Computed values

With vdW-DF-C09, we obtain for rhombohedral Pt2Cu3 in R-3m, No. 166 ((0001)-plane biaxial strain: +1.2%) a density of states within about 0.2 eV of the Fermi level of 0.380 states/eV per atom, an energy relative to the unstrained cell of 4.879 meV/atom and a mean in-plane stress, positive in tension of 4.397 GPa.

Calculations on Cu3GeN in Pm-3m with AM05 yield a density of states within about 0.2 eV of the Fermi level of 0.458 states/eV per atom.

With rev-vdW-DF2, we obtain for Sr2Pt2Al in Immm (on the lattice of Sr2Pt2Sn) a density of states within about 0.2 eV of the Fermi level of 0.453 states/eV per atom.

Calculations on tetragonal CrRh4 in I4/m, No. 87 (-1% [100] uniaxial strain) with r2SCAN meta-GGA yield a density of states within about 0.2 eV of the Fermi level of 0.942 states/eV per atom, a spin polarisation near the Fermi level of 25.23 %, a largest spin moment on one atom of 2.828 μB, an energy relative to the unstrained cell of 1.256 meV/atom and a uniaxial stress, positive in tension of -2.958 GPa.

Calculations on tetragonal BaLaMg2 in P4/mmm, No. 123 with r2SCAN meta-GGA yield a density of states within about 0.2 eV of the Fermi level of 1.061 states/eV per atom, a mean Fermi velocity of 2.925 10⁵ m/s, a shear modulus (Hill average) of 14.68 GPa, a Young's modulus (Hill average) of 36.80 GPa, an elastic constant C11 of 56.07 GPa and an elastic constant C12 of 0.07 GPa.

Calculations on cubic Ba2ScZrO6 in Fm-3m, No. 225 with TM yield a density of states within about 0.2 eV of the Fermi level of 0.702 states/eV per atom.

Calculations on orthorhombic TiPt4Al in Cmmm, No. 65 (+3% (001) biaxial strain, out-of-plane dimension fixed) with r2SCAN meta-GGA yield a density of states within about 0.2 eV of the Fermi level of 0.417 states/eV per atom, an energy relative to the unstrained cell of 34.16 meV/atom and a mean in-plane stress, positive in tension of 11.03 GPa.

Calculations on tetragonal Y2Al in I4/mcm, No. 140 with TM yield a density of states within about 0.2 eV of the Fermi level of 1.502 states/eV per atom.

With HSE06 hybrid DFT, we obtain for tetragonal TiNbSb in I4/mmm, No. 139 a density of states within about 0.2 eV of the Fermi level of 0.487 states/eV per atom.

Calculations on monoclinic CsAgAsCl6 in C2, No. 5 (uniaxial ε_[001] = +1%, ε_⊥ = 0) with DFT-LDA (remark: doubtful: the average over energy may be far from the value at the Fermi level itself, and can even change the other way) yield a density of states within about 0.2 eV of the Fermi level of 0.577 states/eV per atom.

Calculations on Sn3Si4C3 in R3m (+2% biaxial strain in the (0001) plane) with r2SCAN+SOC (remark: doubtful) yield a density of states within about 0.2 eV of the Fermi level of 0.104 states/eV per atom and an energy relative to the unstrained cell of 7.594 meV/atom.

Calculations on Fe2Pd4CuPt in Cmmm (at 8 GPa) with AM05 yield a density of states within about 0.2 eV of the Fermi level of 0.702 states/eV per atom, a spin polarisation near the Fermi level of -37.73 % and a largest spin moment on one atom of 3.158 μB.

Calculations on orthorhombic Si2CGe in Fmm2, No. 42 (-1.6% [001] uniaxial strain) with GFN1-xTB (tight binding) yield a density of states within about 0.2 eV of the Fermi level of 0.083 states/eV per atom, an energy relative to the unstrained cell of 1.785 meV/atom and a uniaxial stress, positive in tension of -1.993 GPa.

Calculations on Pb2GeSn in P3m1 (-2.4% biaxial strain in the (0001) plane, other dimensions held) with HSE06 hybrid DFT yield a density of states within about 0.2 eV of the Fermi level of 0.104 states/eV per atom, an energy relative to the unstrained cell of 12.62 meV/atom and a mean in-plane stress, positive in tension of -2.538 GPa.

With DFT (PBEsol), we obtain for tetragonal BaSrAu2 in P4/mmm, No. 123 a density of states within about 0.2 eV of the Fermi level of 0.745 states/eV per atom, a shear modulus (Hill average) of 17.63 GPa, a Young's modulus (Hill average) of 46.42 GPa, an elastic constant C11 of 62.59 GPa, an elastic constant C12 of 31.80 GPa and an elastic constant C13 of 31.25 GPa.

Calculations on Au2InPdSb2 in R3m with HSE06 hybrid DFT yield a density of states within about 0.2 eV of the Fermi level of 0.406 states/eV per atom.

Calculations on 4H-elemental silver in P63/mmc, No. 194 ((0001)-plane biaxial strain: -2%) with optB88-vdW yield a density of states within about 0.2 eV of the Fermi level of 0.270 states/eV per atom, a mean Fermi velocity of 14.09 10⁵ m/s and a mean in-plane stress, positive in tension of -4.574 GPa.

With r2SCAN+D3(BJ)-ATM, we obtain for tetragonal TiAu4 in I4/m, No. 87 ((110)-plane biaxial strain: +0.8%) (remark: doubtful: the average over energy may be far from the value at the Fermi level itself, and can even change the other way) a density of states within about 0.2 eV of the Fermi level of 0.649 states/eV per atom.

With HSE06 hybrid DFT, we obtain for hexagonal Zr4SbC2As in P-6m2, No. 187 (remark: doubtful: the average over energy may be far from the value at the Fermi level itself, and can even change the other way) a density of states within about 0.2 eV of the Fermi level of 0.454 states/eV per atom.

With HSE12s, we obtain for rhombohedral Si5C3 in R3m, No. 160 (-1% [0001] uniaxial strain) a density of states within about 0.2 eV of the Fermi level of 0.137 states/eV per atom.

With TM, we obtain for monoclinic VMoSb4 in Cm, No. 8 a density of states within about 0.2 eV of the Fermi level of 0.534 states/eV per atom.

With HSE06 hybrid DFT, we obtain for rhombohedral YHfN2 in R-3m, No. 166 a density of states within about 0.2 eV of the Fermi level of 0.184 states/eV per atom and a mean Fermi velocity of 10.34 10⁵ m/s.

Calculations on trigonal Hf2TaSe3Te3 in P3m1, No. 156 (-4.5% (0001) biaxial strain, out-of-plane dimension fixed) with r2SCAN+D3(BJ) (remark: doubtful) yield a density of states within about 0.2 eV of the Fermi level of 0.409 states/eV per atom.

Calculations on rhombohedral SrAu2Cd in R-3m, No. 166 with DFT-LDA yield a density of states within about 0.2 eV of the Fermi level of 0.387 states/eV per atom and a mean Fermi velocity of 8.580 10⁵ m/s.